{"formula": "Ba2ZnBiSb", "sg": "Cmc2_1, No. 36", "xc": "PET-OMat-S (machine-learned potential)", "formation energy [eV per atom]": -0.8}
{"formula": "Sr5Ca3Ni2S12", "sg": "R32, No. 155", "xc": "PBEsol", "formation energy [eV per atom]": -1.5}
{"formula": "CaZrAs2O8", "sg": "C2/m, No. 12", "xc": "HSE06", "formation energy [eV per atom]": -2.3}
{"formula": "CsCo2P2", "sg": "I4/mmm, No. 139", "xc": "MACE-MPA-0 (machine-learned potential)", "formation energy [eV per atom]": -0.6}
{"formula": "Sr4Ca6PdIr3", "sg": "P1, No. 1", "xc": "SOGGA11", "remark": "doubtful: it includes the strain energy of another functional's geometry", "formation energy [eV per atom]": -0.2}
{"formula": "Li2SOH2", "sg": "Pmn2_1, No. 31", "xc": "PBEsol+D3(BJ)", "remark": "doubtful: it includes the strain energy of another functional's geometry", "formation energy [eV per atom]": -1.2}
{"formula": "CoRu3Cu3", "sg": "Imm2, No. 44", "xc": "r²SCAN", "formation energy [eV per atom]": 0.2}
{"formula": "KScRu2O6", "sg": "Imm2, No. 44", "xc": "r²SCAN", "formation energy [eV per atom]": -1.8}
{"formula": "Hf2PSeS", "sg": "P1, No. 1", "xc": "PET-OMat-S (machine-learned potential)", "remark": "doubtful: it includes the strain energy of another functional's geometry", "formation energy [eV per atom]": -1.4}
{"formula": "SrMg2Y", "sg": "P4/mmm", "xc": "PBEsol", "formation energy [eV per atom]": -0.1}
{"formula": "Ta5VRhNi", "sg": "Pmm2", "xc": "AM05", "remark": "doubtful: it includes the strain energy of another functional's geometry", "formation energy [eV per atom]": -0.2}
{"formula": "Cu2ZnCl4", "sg": "I-42m", "xc": "r²SCAN", "formation energy [eV per atom]": -0.9}
{"formula": "Re2S3Se", "sg": "P-1", "case": "sheet, 1 layer", "xc": "HSE06+D3(BJ)", "remark": "doubtful: it includes the strain energy of another functional's geometry", "formation energy [eV per atom]": -0.5}
{"formula": "V8Ga2PbSi", "sg": "I4/mmm, No. 139", "xc": "PBEsol", "formation energy [eV per atom]": -0.1}
{"formula": "CaSb2F12", "sg": "P-1, No. 2", "case": "free-standing 2D crystal, 1-layer", "xc": "MS1", "remark": "doubtful: it includes the strain energy of another functional's geometry", "formation energy [eV per atom]": -2.6}
{"formula": "Sc3PdAg2", "sg": "P4/mmm, No. 123", "xc": "r²SCAN", "formation energy [eV per atom]": -0.5}
{"formula": "Sc5AgSe8", "sg": "F-43m, No. 216", "xc": "N12", "formation energy [eV per atom]": -1.3}
{"formula": "MoNi2Si3", "sg": "Pmc2_1, No. 26", "xc": "PBEsol", "formation energy [eV per atom]": -0.6}
{"formula": "PdAu4Ag3", "sg": "I4/mmm, No. 139", "xc": "r²SCAN+SOC", "remark": "doubtful: it includes the strain energy of another functional's geometry", "formation energy [eV per atom]": -0.1}
{"formula": "TaWN2", "sg": "Cmc2_1, No. 36", "xc": "BEEF-vdW", "remark": "doubtful: it includes the strain energy of another functional's geometry", "formation energy [eV per atom]": -0.5}
{"formula": "LaY3Co2In2", "sg": "Cm, No. 8", "xc": "vdW-DF2", "remark": "doubtful: it includes the strain energy of another functional's geometry", "formation energy [eV per atom]": -0.3}
{"formula": "ZrV2Te6", "sg": "C2/m, No. 12", "xc": "r²SCAN+D3(BJ)", "formation energy [eV per atom]": -0.6}
{"formula": "BaRh2In5", "sg": "Immm", "xc": "PET-OMAD-S (machine-learned potential)", "formation energy [eV per atom]": -0.4}
{"formula": "SbAs3Se8", "sg": "Cm, No. 8", "xc": "PET-MAD-S 1.6+D3(BJ) (machine-learned potential)", "formation energy [eV per atom]": -0.1}